TiF$_{4}$ (space group I4/mmm, #139) by r2SCAN+rVV10 → conduction-band effective mass 1.50 m_e
V$_{2}$Ca$_{4}$O$_{9}$ (space group P-3c1, #165) by DFT-r2SCAN → conduction-band effective mass 13.00 m_e
CoY$_{2}$F$_{8}$ (space group C2/m, #12) by r2SCAN+U → conduction-band effective mass 32.00 m_e
NiAs-type MgSe (space group P63/mmc) by DFT-r2SCAN → conduction-band effective mass 0.38 m_e
Ag$_{2}$Ge$_{3}$Br$_{8}$ (space group C2/m, #12) by r2SCAN+rVV10 → conduction-band effective mass 0.44 m_e
Ir$_{2}$Se$_{3}$ (space group R-3c, #167) by DFT-r2SCAN → conduction-band effective mass 0.92 m_e
C$_{8}$H$_{12}$Cl$_{2}$N$_{4}$Zn (space group P-1, #2) by r2SCAN+rVV10 → conduction-band effective mass 3.40 m_e
CuCa$_{2}$O$_{2}$I (space group R-3m, #166) by DFT-r2SCAN → conduction-band effective mass 1.10 m_e
KFrBr$_{2}$ (space group R-3m, #166) by r2SCAN+rVV10 → conduction-band effective mass 0.37 m_e
hörnesite (Mg$_{3}$(AsO$_{4}$)$_{2}$·8H$_{2}$O) by r2SCAN+rVV10 → conduction-band effective mass 0.49 m_e
AuNaO (space group I4/mmm, #139) by DFT-r2SCAN → conduction-band effective mass 0.57 m_e
CeMo2SbO9 (space group C2/c) by r2SCAN+U → conduction-band effective mass 4.10 m_e
GaLa$_{3}$Se$_{6}$ (space group Cmc2$_{1}$, #36) by r2SCAN+rVV10 → conduction-band effective mass 0.97 m_e
NbRb$_{2}$Cl$_{6}$ (space group I4/mmm, #139) by r2SCAN+rVV10 → conduction-band effective mass 2.00 m_e
CaIrO3-type Al$_{2}$O$_{3}$ (space group Cmcm, #63) by DFT-r2SCAN → conduction-band effective mass 0.38 m_e
CuIn2S3Cl (space group R-3m) by DFT-r2SCAN → conduction-band effective mass 0.24 m_e